DFT results

[PBEsol] Cu (space group No. 225), random distribution of Mg on the Cu sublattice, 12.0 per 100 lattice sites: density = 8.13 g/cm³, volume change from the perfect crystal with as many sites (uncertain by 0.5 points or more) = 6.6 %